monoclinic Cs2Ag2HfSe2S2 in No. 5
functional: LDA
remark: doubtful: it includes the strain energy of another functional's geometry
ΔE_mix vs. C222 Cs2Ag2HfSe4 and C222 Cs2Ag2HfS4: 2.130 meV per atom